Computed values

We ran HSE06@PBE on a (11-20)-oriented surface of PbSnSSe in R3m (10.7 Å film) and found that its electron affinity is 3.80 eV.
When a thin (100)-oriented layer of SiO2 (silicon(IV) oxide) (about 8 Å thick, with S for the outermost O) is calculated with HSE06, the electron affinity is 1.63 eV.
We ran HSE06@PBE on the (001) surface of rutile HfO2 in P42/mnm (19.4 Å film) and found that its electron affinity is 1.66 eV. When HfO2 (phase not stated) is measured, the electron affinity is 2.5 eV.
We ran rev-vdW-DF2 on a 2D sheet of Mo2S3Te in Cm (2 layers) (remark: doubtful) and found that its electron affinity is 5.55 eV.
When a 2D sheet of GeS (germanium(II) sulfide) is calculated with HSE06, the electron affinity is 3.07 eV.
When the (11-20) surface of GeSi2C2Sn in P3m1 (3.5 Å film) is calculated with PBE, the electron affinity is 4.06 eV.
When a (110)-oriented surface of CaMgGe in F-43m (14.4 Å film) is calculated with r²SCAN, the electron affinity is 2.80 eV.
We ran PBEsol on the (110) surface of HfTiO4 in Pmc21 (3.6 Å film) and found that its electron affinity is 3.69 eV.
When the (100) surface of YSc2In3N6 in C2/m (9.8 Å film) is calculated with PBEsol, the electron affinity is 4.37 eV.
We ran SCAN on a 2D sheet of BiSbTe3 in R3m (1 layer) and found that its electron affinity is 4.31 eV.
When a neutral Se vacancy in a sheet of WSe2 (36-atom cell) is calculated with PBEsol, the electron affinity is 3.95 eV.
When a 2D sheet of SnPtS4 in P2/m (3 layers) is calculated with LDA, the electron affinity is 5.17 eV.